DFT results

compound; space group; case; theory; remark; result
Sc3Hf2NbN6; C2/m, No. 12; -; PBEsol; -; formation energy -1.94 eV/atom
NbNi2Al; P4/mmm, No. 123; (110) face, 13.7 Å film; HSE06; doubtful: it includes the strain energy of another functional's geometry; surface energy 2.09 J/m2
HfZrSe3Te; Pm, No. 6; neutral V_Te defect (next to 2 Hf and 1 Zr), 24-atom cell; SCAN+rVV10; doubtful: the moment doesn't fit the electron count, so bands are partly filled on this k-mesh; computed gap between filled and empty levels 0.000 eV
Au3Al2; Pnma; (100) surface, 6.0 Å film; r²SCAN+D4; -; computed band gap 0.00 eV
Pd5Ni; P4/mmm; (101) surface, 7.9 Å film; PBEsol; -; work function 4.94 eV
Nb4NiP; P4/mcc; neutral P-on-Ni antisite, 24-atom cell; r²SCAN+rVV10; -; density of states within about 0.4 eV of the Fermi level 0.732 states/eV per atom
CaAg6Al6; C2/m, No. 12; neutral Ca_Ag defect (site 1 of 3), 26-atom cell; LDA; -; density of states within about 0.4 eV of the Fermi level 0.276 states/eV per atom
Sc6ZnIn; P4/mmm, No. 123; neutral V_Sc defect (next to 4 In and 8 Sc), 32-atom cell; GAM; -; density of states within about 0.4 eV of the Fermi level 1.393 states/eV per atom
GaSF; -; free-standing 2D crystal; HSE06; -; electron affinity 4.24 eV
ZrNi2Ge3; I4/mmm, No. 139; -; r²SCAN+rVV10; -; density of states within about 0.4 eV of the Fermi level 0.382 states/eV per atom
AuCu5; Cmmm; (010) surface, 11.0 Å film; r²SCAN; -; computed band gap 0.00 eV
K2NaInBr4; P2/m, No. 10; neutral V_K defect (site 2 of 2), 32-atom cell, from the pure elements; SevenNet-l3i5 (machine-learned potential); -; formation energy 2.28 eV
Nb2V3Fe; P6_3/mmc, No. 194; -; r²SCAN; -; density of states within about 0.4 eV of the Fermi level 0.943 states/eV per atom
monoclinic TaTe2; C2/m, No. 12; La_Ta defect (site 2 of 2), 5.56% La; HSE03; doubtful: the cells may differ in a second way, such as a distortion that only some of them made, so their differences needn't come from the stated change; density of states within about 0.4 eV of the Fermi level 0.352 states/eV per atom
TaFeSi; Pnma, No. 62; (100) face, 12.2 Å film; PBEsol; -; magnetic moment 0.12 μB/atom
MnAl2Ga; P42/mnm; -; vdW-DF2; doubtful: it includes the strain energy of another functional's geometry; formation energy -0.14 eV/atom